First-principles data

We ran DFT-r2SCAN on S diffusion along the Σ7(321)[-111] STGB in fcc Rh (remark: this method missed its lab check) and found that its sum of migration energy along [-111] and any defect formation energy is 1.41 eV, its sum of migration energy along [1-45] and any defect formation energy is 1.87 eV, its change in diffusion activation energy from bulk to boundary (direction of lowest activation energy) is -0.76 eV and its minimum Q_gb plus segregation energy, relative to lattice diffusion is -2.31 eV.